Compound & Space group & Case & Functional & Remark & Result \\
\hline
substitutional C on the Si site with added H near the Si4O5N2/Si(001) interface & - & 3.5 Å from interface 1 on the Si side & DFT-HSE06 & one site in one model; not checked against measurements & hydrogen binding energy (positive when bound, relative to the free atom) for a charge-conserving reaction at q = 0 2.21 eV; H binding energy with respect to the isolated atom, Fermi energy at the valence-band edge of Si (positive if binding is favourable) 2.45 eV; H binding energy with respect to the isolated atom, Fermi energy at the centre of the Si band gap (positive if binding is favourable) 2.21 eV; E_b vs. free H atom (E_F = E_C of Si, positive if bound) 2.25 eV \\
amorphous SiO2 with 4.1 Si-CH3 per nm² & - & O atom (bonded to H, and to Si of the surface) of intact adsorbed OH, coverage 0.69 per nm² & PBEsol ΔSCF on r²SCAN+rVV10 geometries & not checked against measurements; one small patch, and a learned potential made the glass; at best metastable, as a reacted form is lower; a bond of the surface opens & O 1s BE shift from O with 2 bonded H neighbors in H2O vapor -2.55 eV \\
antiferrodistortive SrTiO3 & - & Na_Sr-Na_Sr pair, -1 charge state, S = 1/2, symmetry close to C1 & DD-PBE0 on HSE06 geometries & this charge is never the stable one; some of the distortion may be the host's own & total spin population on the Na atoms 0.00 electrons; total spin population on the O atoms 1.08 electrons; total spin population on the Sr atoms -0.01 electrons; total spin population on the Ti atoms -0.07 electrons \\
reactant complex of the gas-phase protolysis MoO2(acac)2 + HCOOH → MoO2(HCOO)(acac) + Hacac & - & singlet; Hacac: acetylacetone (enol), acac: acetylacetonate & r²SCAN-D4//ωB97X-D3(BJ) & not checked against measurements & enthalpy at 298 K with respect to the infinitely separated reactants -50.0 kJ/mol \\
oxygen diffusion along the Σ5 (310)[001] symmetric tilt grain boundary in fcc gold & - & - & RPBE & the same calculation in r2SCAN missed its lab check & ΔE_sub of O relative to the most stable O state there 0.11 eV; ΔE(O_i) relative to the most stable O state there 0.00 eV \\
elementary step CH3CH(CH3)OH* ⟶ CH3C(CH3)OH* + H* on a Rh(111) surface precovered with hexafluoroacetylacetonate at 1.3 nm⁻² & - & 1.57 nm² cell, hfac: hexafluoroacetylacetonate & optB88-vdW//rev-vdW-DF2 & the same calculation in rev-vdW-DF2 missed its lab check on clean surfaces' barriers; the clean surface's cell may differ in width & coverage-induced shift of the transition-state energy from its clean-surface value, both relative to the gas phase -0.36 eV \\
SiF3CH3* → CH3* + SiF3* on Pt(111) & - & - & harmonic transition-state theory on RPBE//rev-vdW-DF2 & the reactant is unbound in this method, so this means little & log₁₀ of the forward rate constant k_f (s⁻¹) at 200 °C -6.5; log₁₀ of the forward rate constant k_f (s⁻¹) at 300 °C -3.4; log₁₀ of the forward rate constant k_f (s⁻¹) at 400 °C -1.3 \\
amorphous In-Ga-Zn oxide (In:Ga:Zn = 3:1:2) & - & Zn atom (bonded to 4 O; 3.31 Å from the defect) at an O vacancy with one H 4.4 Å away (charge -1; as H on metal; the missing O was bonded to 3 In; the metals nearest to the vacant site are In at 1.5 Å, In at 2.2 Å, Ga at 2.5 Å, In at 2.7 Å and In at 3.5 Å) & DFT-r2SCAN & such values missed their lab check; a learned potential made the glass; it may ionize in a larger cell; metals trap two of the electrons, and in HSE06 such forms are almost never as stable as charge +1; includes a lasting rearrangement of the glass & zinc-67 quadrupolar coupling C_Q -27.7 MHz; EFG asymmetry parameter η 0.28 \\
AlN (0001) face with adsorbed fluorine (F/top-layer Al atomic ratio = 0.75) & - & surface F atom (bonded to Al, and to Al of the adsorbate; 0.1 Å below the adsorbate-free surface's top heavy atom; one of 2 alike) beside intact adsorbed AlCl3, surface coverage 1.00 nm⁻² & r²SCAN+rVV10 & the slab has an unscreened polarization field; partly dissociated, with a bond stretched by over 18%; at best metastable, as a reacted form is lower; a bond of the surface opens & fluorine–aluminum bond length 1.78 angstrom; substrate–adsorbate bond distance d(F–Al) 1.76 angstrom \\
H interstitial in amorphous In-Ga-Sn-O (In:Ga:Sn = 1:1:1) & - & - & HSE06 (relaxed in HSE06) & a learned potential made the glass; not checked against measurements & σ(E_m,min) over sites, proton hop to another O, q = +1 0.31 eV \\
MoSi2 & #139 & Bi_Si center & optB86b-vdW on r²SCAN geometries & not checked against measurements; may not be converged with the cell's size & heat of solution of bismuth (references: bulk Bi and bulk Si) 3.78 eV \\
pristine W(110) & - & ordered monolayer of the thiol C6HF5S (R-SH → RS* + ½ H2, R = pentafluorophenyl), 4.04 molecules per square nanometre, with 2 in the computational cell & rev-vdW-DF2 & this kind of calculation missed its lab check; such tilts were far too large & avg. tail tilt vs. surface normal 10 degrees \\
unpassivated (010) face of β-Ga2O3 & - & ordered monolayer of the amine C4H11N (R-NH2 → RNH2*, R = butyl), 1.46 molecules per square nanometre, with 1 in the computational cell & r²SCAN+rVV10 on rev-vdW-DF2 geometries & this kind of calculation missed its lab check; such changes were mostly too negative & work function change upon coating (vacuum level shift, no band bending) -1.16 eV \\
rock-salt MgO:Al with 4 Al substituting for Mg and 2 Mg vacancies, 16 formula units & - & most stable of the configurations tested, unstressed C2/m structure & r²SCAN+rVV10 & not checked against measurements & O character of the VBM 0.97; fraction of O character at the bottom of the conduction band 0.52; fraction of Mg character at the bottom of the conduction band 0.27; fraction of Al character at the bottom of the conduction band 0.20 \\
polar orthorhombic (Pca21) HfO2 with Y on 3.12% of the cation sites and V on 3.12% of the cation sites & - & stress-free, one quasi-random Hf30YVO64 cell, single domain, axis 1 the long one and 3 along the polarization as counted from fluorite & DFT-r2SCAN & not checked against measurements & piezoelectric strain coefficient d33 -1.8 pm/V; piezoelectric strain coefficient d31 -7.3 pm/V; piezoelectric strain coefficient d32 -1.7 pm/V; piezoelectric strain coefficient d15 -6.9 pm/V; piezoelectric strain coefficient d24 6.8 pm/V; thin-film piezoelectric coefficient d33,f along c, substrate-clamped -3.95 pm/V \\
SiHCl3(ads) on NbSi2(10-12) with Si termination and a precoverage of 13.7 Si/nm² & - & lateral cell area: 1.53 nm² & RPBE//rev-vdW-DF2 & the same calculation in rev-vdW-DF2 missed its lab check on clean surfaces; the layer has a lower arrangement that the search missed & adsorption energy (negative values indicate binding) 0.34 eV \\